Calculated properties

Task: estimate the transition-state theory on r2SCAN+rVV10 result for a single Co adatom at a close-packed step on the Cu(100) surface (remark: this method missed its lab check on barriers).
Answer: per-path rate constant for adatom hopping on the terrace at 25 °C 84 s⁻¹, per-path rate constant for adatom hopping on the terrace at 100 °C 12000 s⁻¹, per-path rate constant for adatom hopping on the terrace at 250 °C 3.2e+06 s⁻¹ and per-path rate constant for adatom hopping on the terrace at 400 °C 7.1e+07 s⁻¹

Q: What does ωB97M-V//r2SCAN+rVV10 give for the reaction O-H* + HfCl4 → O-HfCl3* + HCl at a full inhibitor layer of butanoic acid (bound by nPrCOOH + OH* → C4H7O2* + H2O; 3.4 per nm²), less one molecule per cell, on amorphous SiO2 with 4.1 OH per nm² (1.45 nm² cell) (remark: not checked against measurements; one patch of a glass that a learned potential made; the slab has a lower form)?
A: The reaction energy with the products still adsorbed, referenced to the separated reactants is -1.24 eV.

Q: What does r2SCAN meta-GGA give for the Cu vacancy on Al-terminated C2/m CuAl(11-1) (outermost atoms shifted to the lowest minimum found at (1×1) periodicity, cell choice β = 125°) (remark: not checked against measurements; its lowest form is Al vacancy plus Al on Cu's site; this form of the face wouldn't be stable in equilibrium)?
A: The effective formation energy with chemical potentials set by the stoichiometric bulk crystal at 300 °C is -0.06 eV.

Q: What does LAK on r2SCAN geometries give for heavily nitrogen-doped 4H-SiC (P6_3mc) with 1.56% silicon-site substitution (7.6×10²⁰ cm⁻³) (neutral dopant in a periodic supercell, quasi-cubic site with 4 C neighbors, undoped r2SCAN lattice parameters, C_s site symmetry, without SOC) (remark: not checked against measurements; another form is close in energy, and other methods may prefer it; the valence band edge is ill-defined)?
A: The calculated mean energy of the second-lowest minority-spin impurity band in the gap (above the valence band edge) is 2.32 eV, the calculated bottom of the second-lowest minority-spin impurity band in the gap (above the valence band edge) is 2.10 eV, the calculated top of the second-lowest minority-spin impurity band in the gap (above the valence band edge) is 2.42 eV, the filling of the second-lowest minority-spin impurity band in the gap is 0.0 %, the share on N of the second-lowest minority-spin impurity band in the gap is 26 % and the weight of the second-lowest minority-spin in-gap impurity band on the atoms neighboring N is 33 %.

Q: What does transition-state theory on rev-vdW-DF2//r2SCAN+rVV10 give for tricarbonyl(trimethylenemethane)ruthenium adsorbed on a full inhibitor layer of dichlorodimethylsilane (bound by SiMe2Cl2 + H* → SiC2H6Cl* + HCl; 2.6 per nm²) on amorphous Si3N4, surface groups: 4.3 NH2/nm² + 4.3 NH/nm² (1.16 nm² supercell, gas pressure 10 Pa) (remark: not checked against measurements; one patch of a glass that a learned potential made; the slab has a lower form; with estimated vibrations)?
A: The log10 of the equilibrium fractional coverage by the intact molecule at 250 °C, ignoring reactions is -9.7.

Q: What does DD-RSH-CAM give for the point defect N_i in cubic GaP (remark: a lower state may be missing; this method missed its lab check)?
A: The maximum stable charge state is 1 e and the q_min (lowest stable charge state) is -1 e.

Task: estimate the HSE06 hybrid DFT result for the point defect Li_Si in sinoite (Si2ON2) (chemical potentials referenced to the elemental phases) (remark: not checked against measurements).
Answer: ΔE_f(q = -3) with the Fermi energy at the VBM 15.69 eV

Q: What does r2SCAN on r2SCAN+rVV10 geometries give for the adsorbed product of the step MoO2Cl* → MoO2* + Cl* (earlier: MoO2Cl2 dissociates at its bond to Cl) on pristine TiN(100) (surface coverage 0.86 nm⁻²) (remark: the product may have lower forms)?
A: The Φ_(surface+adsorbate) is 4.70 eV.

Q: What does PBEsol (partly with r2SCAN force constants) + T-matrix and Boltzmann transport give for the point defect Zn_i in zincblende GaAs (F-43m) (q = +2, without phonon-carrier scattering) (remark: the same calculation in r2SCAN missed its lab check on dopants that give free carriers; the defect's scattering is probably a little low)?
A: The lattice thermal conductivity (LTC) with 1 × 10^17 defects/cm^3 at T = 300 K is 35.9 W/m-K, the lattice thermal conductivity at 300 K for a defect concentration of 1 × 10¹⁸ cm⁻³ is 35.4 W/m-K, the κ_lat(300 K) at a defect concentration of 1×10¹⁹ cm⁻³ is 32.0 W/m-K, the κ_latt(300 K) at a defect concentration of 1×10²⁰ cm⁻³ is 21.1 W/m-K and the k_L (300 K, defect conc. 1e21 cm⁻³) is 9.48 W/m-K.

Task: estimate the RPBE//rev-vdW-DF2 result for IrO3 adsorbed on Ir(111) (remark: the same calculation in rev-vdW-DF2 missed its lab check on binding energies).
Answer: harmonic Gibbs free energy of adsorption at 10 Pa and 200 °C -0.52 eV, harmonic Gibbs free energy of adsorption at 10 Pa and 300 °C -0.24 eV and harmonic Gibbs free energy of adsorption at 10 Pa and 400 °C 0.04 eV

Q: What does HSE06 on r2SCAN geometries give for an O atom (bonded to 4 Zn; 3.34 Å from the defect) at an O vacancy (charge +2; the missing O was bonded to 1 Ga and 3 Zn; nearest metals Ga at 2.1 Å, Zn at 2.2 Å, Zn at 2.4 Å, Zn at 3.1 Å and Zn at 3.1 Å) in Ga-Zn-O in the amorphous phase (Ga:Zn at. ratio 1:2) (remark: such values missed their lab check; a learned potential made the glass)?
A: The ¹⁷O quadrupole coupling constant (C_Q) is 3.51 MHz.

Task: estimate the DFT-LDA result for vacancy-compensated Mg-doped ZrO2 (monoclinic, P21/c) with 9.38% Mg on cation sites and 4.69% vacancies on O sites (zero external stress, random alloy modelled by one Zr29Mg3O61 SQS).
Answer: orientationally averaged static dielectric constant, clamped cell 18.2, minimum principal value of the static relative permittivity tensor at fixed strain 16.1, intermediate principal clamped static permittivity ε^S 18.4 and largest principal static ε_r at constant strain 20.2

Q: What does r2SCAN+rVV10 give for initially bare amorphous InGaZnO4, after adsorbing 12.0 HCl per nm² (1.16 nm² cell) (remark: a rebuilt layer, which a real surface needn't reach; one patch of a glass that a learned potential made)?
A: The average Bader charge, before surface modification, on surface In atoms that receive 1 added Cl is 1.93 e, the average Bader charge on surface In atoms with 1 added Cl, after surface modification is 1.93 e, the starting mean length of the surviving In–O back bonds at surface In to which 1 added Cl will be bonded is 2.160 angstrom and the post-modification average In–O back-bond distance (unbroken bonds) at surface In sites with 1 added Cl is 2.130 angstrom.

Task: estimate the DD-RSH-CAM result for the point defect N_i in rutile MgF2 (remark: this charge state isn't settled).
Answer: shortest N–F bond length, q = +3 1.31 angstrom, shortest N–F bond length, q = +2 1.31 angstrom, shortest N–F bond length, q = +1 1.29 angstrom, shortest N–F bond length, q = 0 1.39 angstrom, shortest N–F bond length, q = -1 1.53 angstrom and shortest N–Mg bond length, q = -3 2.03 angstrom

Task: estimate the transition-state theory on r2SCAN+rVV10 result for the reaction Mo(PhEt)2 → C16H19Mo* + H* (by C-H scission; Mo(PhEt)2 = bis(ethylbenzene)molybdenum) at a full inhibitor layer of butanethiol (bound by BuSH → C4H9S* + ½ H2; 5.9 per nm²) on bare Mo(110) (1.54 nm² cell, gas at 10 Pa) (remark: not checked against measurements; from a constrained structure, not a true saddle; the inhibitors move aside, over an unknown barrier; with estimated vibrations).
Answer: k_B T² d ln k/dT for the reaction from the adsorbed state at 250 °C 4.35 eV, log10(A / s⁻¹) for the reaction from the adsorbed state at 250 °C 12.5 and log10 k_fwd (k_fwd in s⁻¹, adsorbed reactant) at 250 °C -29.4

Task: estimate the r2SCAN+rVV10//rev-vdW-DF2 result for HN(CH3)2 adspecies on the Al termination of CuAl2(001) (theta phase) (remark: the same calculation in rev-vdW-DF2 missed its lab check on binding energies).
Answer: harmonic Gibbs free energy of adsorption at 10 Pa and 200 °C -0.02 eV, harmonic Gibbs free energy of adsorption at 10 Pa and 300 °C 0.23 eV and harmonic Gibbs free energy of adsorption at 10 Pa and 400 °C 0.48 eV